{"formula": "NiGe(BO3)2", "sg": "R-3, rhombohedral", "xc": "r²SCAN+U", "site moments (Ni) [μB]": 1.74}
{"formula": "FeCo3", "sg": "Pmma, orthorhombic", "xc": "DFT-r2SCAN", "site moments (Fe) [μB]": 2.94}
{"formula": "Fe8Co2Si", "sg": "C2/m, monoclinic", "xc": "DFT-r2SCAN", "site moments (Co) [μB]": 2.00, "site moments (Si) [μB]": -0.13}
{"formula": "LuCuB5O10", "sg": "Ibam, orthorhombic", "xc": "r²SCAN+U", "site moments (Cu) [μB]": 0.74}
{"formula": "KOs2O8", "sg": "P-1", "xc": "r²SCAN+rVV10", "site moments (Os) [μB]": 0.16}
{"formula": "KTlReF6", "sg": "P-31c", "xc": "DFT-r2SCAN", "site moments (Re) [μB]": 1.48, "site moments (F) [μB]": 0.07}
{"formula": "Rh4Pt5Cu", "sg": "P4/mmm", "xc": "DFT-r2SCAN", "site moments (Cu) [μB]": 0.06}
{"formula": "La3GdZr4O14", "sg": "R-3m", "xc": "DFT-r2SCAN", "site moments (Gd) [μB]": 6.85}
{"formula": "PuSnBr5", "sg": "P21/m, monoclinic", "xc": "r²SCAN+rVV10", "site moments (Pu) [μB]": 4.79}
{"formula": "Pd8Pt2Cu", "sg": "C2/m, monoclinic", "xc": "DFT-r2SCAN", "site moments (Pt) [μB]": 0.26, "site moments (Cu) [μB]": 0.03}
{"formula": "Cu3NiO6", "sg": "Cmmm, orthorhombic", "xc": "r²SCAN+U", "site moments (Ni) [μB]": -1.31}
{"formula": "CsCe2Br6", "sg": "P-31m, trigonal", "xc": "r²SCAN+U", "site moments (Ce) [μB]": 1.41}
{"formula": "Ba2AgZnN", "sg": "P21/m, monoclinic", "xc": "r²SCAN+rVV10", "site moments (N) [μB]": 0.04}
{"formula": "Ba2RhRuO6", "sg": "C2/m, monoclinic", "xc": "DFT-r2SCAN", "site moments (Rh) [μB]": -0.07}
{"formula": "Cs2LiPuF6", "sg": "Fm-3m, cubic", "xc": "DFT-r2SCAN", "site moments (Pu) [μB]": 4.37}
{"formula": "NaTlMn2I8", "sg": "P-3, trigonal", "xc": "r²SCAN+U+rVV10", "site moments (Mn) [μB]": 4.36}
{"formula": "Y4PdC2", "sg": "Cmcm, orthorhombic", "xc": "DFT-r2SCAN", "site moments (C) [μB]": 0.03}
{"formula": "Cu2InRuO6", "sg": "P-1, triclinic", "xc": "DFT-r2SCAN", "site moments (Ru) [μB]": 1.27}
{"formula": "V3Cr2Au", "sg": "P4/mmm", "xc": "DFT-r2SCAN", "site moments (Cr) [μB]": -1.73, "site moments (Au) [μB]": 0.10}
{"formula": "ZrTiFe2", "sg": "Fm-3m, cubic", "xc": "DFT-r2SCAN", "site moments (Zr) [μB]": -0.49, "site moments (Ti) [μB]": -1.07, "site moments (Fe) [μB]": 2.03}
{"formula": "C28H20CuN6O8S2", "sg": "P-1", "xc": "r²SCAN+rVV10", "site moments (Cu) [μB]": 0.65}
{"formula": "RbPu3Br8", "sg": "Pm-3m, cubic", "xc": "r²SCAN+rVV10", "site moments (Pu) [μB]": 5.42}
{"formula": "FeRhPdCu", "sg": "F-43m", "xc": "DFT-r2SCAN", "site moments (Fe) [μB]": 3.42, "site moments (Rh) [μB]": 0.76, "site moments (Pd) [μB]": 0.34}
{"formula": "KIn2CrF6", "sg": "Pnnm, orthorhombic", "xc": "r²SCAN+U", "site moments (Cr) [μB]": 2.42}